First-principles data

At the PBE0-D3(BJ) level, gaseous MoHCp(CO)3 shows a total dipole moment of 4.07 D, a HOMO energy level of -6.60 eV, a calculated ΔE_HOMO-LUMO of 5.54 eV, a zero-point energy of 308.8 kJ mol⁻¹ and a standard molar entropy at 298 K of 457 J/(mol K).

According to PBE0-D3(BJ), gaseous InCl2(SH) has a dipole moment μ of 1.69 D, a HOMO energy level of -8.30 eV, a calculated E_gap (HOMO-LUMO) of 5.78 eV, a ZPE of 30.0 kJ mol⁻¹, a standard molar entropy at 298 K of 361 J/(mol K) and a harmonic vibrational frequency of the most intense IR band of 386 cm-1.

At the ωB97M-V without VV10//ωB97X-D3(BJ) level, gaseous GaCl3(AsH3) (name: (arsine)trichlorogallium) shows a permanent dipole moment of 5.58 D.

According to ωB97M-V without VV10//ωB97X-D3(BJ), gaseous SiHF2Br (name: bromodifluorosilane) has a permanent dipole moment of 1.19 D and a mean static electronic polarizability ⟨α⟩ of 6.70 Å³.

According to ωB97M-V without VV10//ωB97X-D3(BJ), gaseous Ti(OtBu)2 (name: bis(tert-butoxo)titanium) has a permanent dipole moment of 0.21 D.

At the ωB97M-V without VV10//ωB97X-D3(BJ) level, gaseous TiCl4(NMe3) (name: tetrachloro(trimethylamine)titanium) shows a permanent dipole moment of 5.42 D.

At the ωB97M-V without VV10//ωB97X-D3(BJ) level, gaseous Si(CH2Ph)F3 (name: (benzyl)trifluorosilane) shows a permanent dipole moment of 2.29 D.

At the PBE0-D3(BJ) level, gaseous Ti(C5Me5)(OEt)3 shows a dipole moment μ of 1.48 D, a HOMO energy level of -6.06 eV, a calculated E_gap (HOMO-LUMO) of 5.52 eV, a ZPE of 1138.6 kJ mol⁻¹, a standard molar entropy at 298 K of 738 J/(mol K) and a harmonic vibrational frequency of the most intense IR band of 1207 cm-1.

According to ωB97M-V without VV10//ωB97X-D3(BJ), gaseous SeOBr2 (name: dibromooxoselenium) has a permanent dipole moment of 2.27 D.

According to PBE0-D3(BJ), gaseous BCl2I has a dipole moment μ of 0.11 D, a HOMO energy level of -7.91 eV, a calculated E_gap (HOMO-LUMO) of 5.86 eV, a ZPE of 17.8 kJ mol⁻¹, a standard molar entropy at 298 K of 319 J/(mol K) and a harmonic vibrational frequency of the most intense IR band of 845 cm-1.

At the ωB97M-V without VV10//ωB97X-D3(BJ) level, gaseous Zn(SMe)2 (name: bis(methanethiolato)zinc) shows a permanent dipole moment of 1.79 D.

At the PBE0-D3(BJ) level, gaseous GeCl3(OtBu) shows a dipole moment μ of 2.62 D, a HOMO energy level of -8.64 eV, a calculated E_gap (HOMO-LUMO) of 6.88 eV, a ZPE of 342.8 kJ mol⁻¹, a standard molar entropy at 298 K of 470 J/(mol K) and a harmonic vibrational frequency of the most intense IR band of 986 cm-1.

At the scalar-relativistic r2SCAN level, an isolated pair of neutral Co and Rb atoms (lowest electronic state found, positive if the Rb end is positive) shows a dipole moment function μ(R) at R = 0.6 Å of -0.25 D, a dipole moment function μ(R) at R = 0.7 Å of 1.72 D, a dipole moment function μ(R) at R = 0.8 Å of 2.19 D, a dipole moment function μ(R) at R = 0.9 Å of 0.47 D, a dipole moment function μ(R) at R = 1 Å of -0.59 D and a dipole moment function μ(R) at R = 1.1 Å of -0.89 D.

According to rev-vdW-DF2, gaseous Zn(Me)2 (from the crystal with space group P21/c, 4 formula units per primitive cell) has a permanent dipole moment of 0.00 D, a lowest harmonic vibrational frequency of 12 cm-1 and an average Zn–C bond length of 1.932 Å.

According to ωB97M-V without VV10//ωB97X-D3(BJ), gaseous MnCl(CO)3 (name: tricarbonylchloromanganese) has a permanent dipole moment of 1.80 D.

According to ωB97M-V without VV10//ωB97X-D3(BJ), gaseous MoO2Cl(NEt2) (name: chloro(diethylamido)dioxomolybdenum) has a permanent dipole moment of 5.08 D.

According to scalar-relativistic r2SCAN, an isolated neutral Li–Au atom pair (lowest-energy state found, μ > 0 for Au(δ+) polarity) has a dipole moment function μ(R) at R = 0.125 Å of -0.08 D, a dipole moment function μ(R) at R = 0.15 Å of -0.08 D, a dipole moment function μ(R) at R = 0.2 Å of -0.12 D, a dipole moment function μ(R) at R = 0.25 Å of -0.21 D, a dipole moment function μ(R) at R = 0.3 Å of -0.30 D and a dipole moment function μ(R) at R = 0.35 Å of -2.12 D.

According to scalar-relativistic r2SCAN, an isolated pair of neutral P and As atoms (lowest electronic state found, positive if the As end is positive) has a dipole moment function μ(R) at R = 0.2 Å of -0.09 D, a dipole moment function μ(R) at R = 0.25 Å of -0.47 D, a dipole moment function μ(R) at R = 0.3 Å of -2.16 D, a dipole moment function μ(R) at R = 0.35 Å of -1.11 D, a dipole moment function μ(R) at R = 0.4 Å of -1.85 D and a dipole moment function μ(R) at R = 0.45 Å of -2.13 D.

At the PBE0-D3(BJ) level, gaseous [SnEt2]2 shows a dipole moment μ of 0.62 D, a HOMO energy level of -5.49 eV, a calculated E_gap (HOMO-LUMO) of 2.73 eV, a ZPE of 679.9 kJ mol⁻¹, a standard molar entropy at 298 K of 588 J/(mol K) and a harmonic vibrational frequency of the most intense IR band of 3026 cm-1.

At the scalar-relativistic r2SCAN level, an isolated neutral Ar–Ti atom pair (lowest-energy state found, μ > 0 for Ti(δ+) polarity) shows a dipole moment function μ(R) at R = 1.1 Å of 0.74 D, a dipole moment function μ(R) at R = 1.2 Å of 0.62 D, a dipole moment function μ(R) at R = 1.3 Å of 0.52 D, a dipole moment function μ(R) at R = 1.4 Å of 0.19 D, a dipole moment function μ(R) at R = 1.5 Å of -0.23 D and a dipole moment function μ(R) at R = 1.6 Å of -0.68 D.

At the scalar-relativistic r2SCAN level, an isolated neutral Ar–Au atom pair (lowest-energy state found, μ > 0 for Au(δ+) polarity) shows a dipole moment function μ(R) at R = 1.3 Å of -1.44 D, a dipole moment function μ(R) at R = 1.4 Å of -1.83 D, a dipole moment function μ(R) at R = 1.5 Å of -2.16 D, a dipole moment function μ(R) at R = 1.6 Å of -2.41 D, a dipole moment function μ(R) at R = 1.8 Å of -2.66 D and a dipole moment function μ(R) at R = 2 Å of -2.62 D.

According to scalar-relativistic r2SCAN, an isolated neutral Ru–Pt atom pair (lowest-energy state found, μ > 0 for Pt(δ+) polarity) has a dipole moment function μ(R) at R = 0.9 Å of -2.78 D, a dipole moment function μ(R) at R = 1 Å of -2.91 D, a dipole moment function μ(R) at R = 1.1 Å of -0.46 D, a dipole moment function μ(R) at R = 1.2 Å of -0.38 D, a dipole moment function μ(R) at R = 1.3 Å of -0.68 D and a dipole moment function μ(R) at R = 1.4 Å of -0.65 D.

According to rev-vdW-DF2, gaseous Ir2(cod)2(OEt)2 (from the crystal with space group P2/c, 2 formula units per primitive cell) has a permanent dipole moment of 0.60 D, an average Ir–O bond length of 2.080 Å, an average Ir–C bond length of 2.103 Å and a mean bridged Ir-Ir distance of 2.837 Å.

According to scalar-relativistic r2SCAN, an isolated neutral Mo–In atom pair (lowest-energy state found, μ > 0 for In(δ+) polarity) has a dipole moment function μ(R) at R = 2.4 Å of -1.03 D and a dipole moment function μ(R) at R = 2.6 Å of -1.27 D.